When Sc2Ir5GeB2 (space group P4/mbm) is calculated with a learned potential, on slabs that it relaxed and DFT didn't, the mean surface energy of the equilibrium shape, from slabs that a learned potential relaxed and DFT didn't is 2.47 J/m², the share of the equilibrium shape on its main form of face, from slabs that a learned potential relaxed and DFT didn't is 47 %, the flatness of the equilibrium shape, from slabs that a learned potential relaxed and DFT didn't is 1.1, the elongation of the equilibrium shape, from slabs that a learned potential relaxed and DFT didn't is 1 and the sphericity of the equilibrium shape, from slabs that a learned potential relaxed and DFT didn't is 0.96.
When a (101)-oriented monoclinic TlAuPd2Ra2 surface (space group No. 8) is calculated with r2SCAN meta-GGA, the surface energy is 0.45 J/m².
When hexagonal Au2Th2RaSi4 (space group No. 187) is calculated with GGA-PBE, the net magnetic moment is 0.00 μB per atom.
We ran HSE06 hybrid DFT on LiBa2TcO6 (space group Fm-3m) and found that its calculated band gap is 2.29 eV.
We ran r2SCAN meta-GGA on a neutral vacant oxygen site (Va_O) in orthorhombic Al4GeAs4O18 (space group No. 35) and found that its change of the net moment by a vacancy is 0.00 μB.
We ran PET-MAD corrected by r2SCAN, by classical dynamics on orthorhombic Hg2SrF6 (space group No. 71) (element: F, temperature: 800, vacancies: 0) and found that its log10 of F's tracer diffusion coefficient (or its upper limit) at 800 K in the perfect crystal, in dynamics under a potential corrected by DFT is -5.34 cm²/s and its log ionic conductivity of F (or its upper limit) at 800 K in the perfect crystal is -0.01 log₁₀ of S/cm.
When the NiSi2–Si junction (A orientation, doping density 3 × 10²⁰ cm⁻³, B fraction 3/3 in plane 0) is calculated with our DFT code (PBE), the work of separation is 2.50 J/m², the Fermi level's depth in the slab's own bands is 0.00 eV, the log10 of the n-type contact resistivity is -8.77 Ω cm² and the log10 of the p-type contact resistivity is -9.13 Ω cm².
We ran r2SCAN meta-GGA on Ti2CBi2 (space group R-3m) and found that its formation energy is -0.54 eV per atom.
We ran VASP (PBEsol) on GaAs:Zn (N_Zn = 10^18.96 cm⁻³, T_growth = 750 °C, anion share = 0.5) and found that its log10 of the holes per cm³ is 18.96, its acceptor level is 0.0212 eV, its log10 of the compensating charge per cm³ is 13.29 and its supersaturation is -0.727 eV.
When tetragonal SnPbF8 (space group No. 123) is calculated with HSE06 hybrid DFT, the calculated band gap is 4.24 eV.
When Cu/Cu(100) at 400 K and 4 ML/s is calculated with PBE barriers and bonds in kinetic Monte Carlo, the log10 of the islands per cm² is 12.75 and the seed left bare at 1 ML is 7.82 %.
When GaAs:Be (N_Be = 10^16.95 cm⁻³, T_growth = 750 °C, anion share = 0.6) is calculated with HSE (33% exact exchange) defect energies in mass action, the log10 of the holes per cm³ is 16.93.